{"formula": "Ho1 K1 S2", "sg": "R-3m", "case": "(11-20)-oriented surface, 4.0 Å thick film", "xc": "DFT-r2SCAN", "remark": "not the ground state", "largest single-site spin moment (m_max) [μ_B]": 3.955}
{"formula": "Ca2 Mg1 Pd2", "sg": "Immm", "case": "(100)-oriented surface, 10.8 Å thick film", "xc": "DFT-r2SCAN", "WF [eV]": 3.15}
{"formula": "Sr3Au6Zn3Al2Ga", "sg": "F222", "xc": "DFT-PBEsol", "volume per atom [Å³ per atom]": 21.0}
{"formula": "Ca5 Co1 O6", "sg": "C2/m", "case": "neutral Ca vacancy (site 1 of 3), cell size N_atoms = 36", "xc": "DFT-PBEsol", "total magnetic moment per cell [μ_B]": 11, "largest single-site spin moment (m_max) [μ_B]": 2.727}
{"formula": "C4 Hf1 Mo1 Zr2", "sg": "R3m", "case": "(11-20)-oriented surface, 8.1 Å thick film", "xc": "N12", "density of states within about 0.2 eV of the Fermi energy [states/eV per atom]": 0.326}
{"formula": "BaAgF6", "sg": "C2/m", "case": "(010) surface, 3.8 Å film", "xc": "DFT (LDA)", "density of states within about 0.2 eV of the Fermi energy [states/eV per atom]": 0.249}
{"formula": "Al3 Co1 Sn2 Zr3", "sg": "P31m", "case": "neutral Co-on-Sn antisite, cell size N_atoms = 27", "xc": "optB88-vdW", "total magnetic moment per cell [μ_B]": 0.006, "largest single-site spin moment (m_max) [μ_B]": 0.001}
{"formula": "Nb1 Sn2", "sg": "I4/mmm", "xc": "DFT-r2SCAN", "density of states within about 0.2 eV of the Fermi energy [states/eV per atom]": 0.366, "average electron speed at the Fermi level [10⁵ m/s]": 6.205}
{"formula": "Al1 Au1 C2 Nb4", "sg": "P-6m2", "case": "(11-20)-oriented surface, 7.8 Å thick film", "xc": "WC", "density of states within about 0.2 eV of the Fermi energy [states/eV per atom]": 0.625}
{"formula": "Al2 As5 Ga4 P1", "sg": "R3", "xc": "DFT-r2SCAN", "formation energy [eV per atom]": -0.51}
{"formula": "Al4 Ga1 Rh1 Sc1", "sg": "P4/mmm", "xc": "optB88-vdW", "density of states within about 0.4 eV of the Fermi energy [states/eV per atom]": 0.294}
{"formula": "Bi1 S3 Sc1", "sg": "P21/m", "case": "(100)-oriented surface, 18.3 Å thick film", "xc": "BEEF-vdW", "ionization potential (IP) [eV]": 6.80}
{"formula": "Gd2 O7 Si2", "sg": "P21/c", "xc": "HISS", "largest single-site spin moment (m_max) [μ_B]": 6.926}
{"formula": "Pt6 Ti1 V1", "sg": "P4/mmm", "xc": "mBEEF", "magnetic moment [Bohr magnetons per atom]": 0.21}
{"formula": "Hf4S7Se", "sg": "Cm", "case": "sheet, 2 layers", "xc": "rev-vdW-DF2", "remark": "doubtful", "EA [eV]": 5.27}
{"formula": "Au3 Cu1 In1", "sg": "P21/c", "case": "(001)-oriented surface, 8.3 Å thick film", "xc": "DFT-HSE06", "remark": "doubtful: it includes the strain energy of another functional's geometry", "surface energy [J/m²]": 0.90}
{"formula": "FeCoSb4", "sg": "P2/m", "case": "(110) surface, 5.6 Å film", "xc": "DFT-PBEsol", "surface energy [J/m²]": 0.62}
{"formula": "At2 F1 La1", "sg": "R3m", "case": "2D form, 1L", "xc": "rVV10", "calculated Eg^dir [eV]": 2.012}
{"formula": "Cu10 In1 Rh1", "sg": "Cm", "xc": "WC", "remark": "doubtful: it includes the strain energy of another functional's geometry", "ΔH_mix relative to RhCu5 (Amm2) and InCu5 (Amm2) [meV atom⁻¹]": -45.53}
{"formula": "Bi1 La14 Mg1", "sg": "P4/mmm", "case": "neutral Mg-on-La antisite (site 5 of 5), 32-atom host supercell, chemical potentials taken from the elemental phases", "xc": "DFT-HSE06", "remark": "doubtful: it includes the strain energy of another functional's geometry", "E_f [eV]": -0.13}
{"formula": "Hf2 Se3 Te1", "sg": "Pm", "case": "2D form, 1L", "xc": "DFT (LDA)", "density of states within about 0.2 eV of the Fermi energy [states/eV per atom]": 0.132}
{"formula": "rock-salt CdS", "sg": "Fm-3m", "case": "Fe substituting for Cd, 1 in 27", "xc": "r2SCAN+rVV10", "remark": "doubtful: the moment doesn't fit the electron count, so bands are partly filled on this k-mesh", "total magnetic moment per cell [μ_B]": 4.75, "largest single-site spin moment (m_max) [μ_B]": 3.854}
{"formula": "NbSn2PtS8", "sg": "P2/m", "case": "sheet, 2 layers", "xc": "r2SCAN+D3(BJ)", "cleavage energy Ecl [J/m²]": 0.32}
{"formula": "Ca1 Nb2 O6", "sg": "C2/m", "case": "neutral Ca vacancy, 36-atom host supercell, chemical potentials taken from the elemental phases", "xc": "MACE-MPA-0 (machine-learned potential)", "E_f [eV]": 8.81}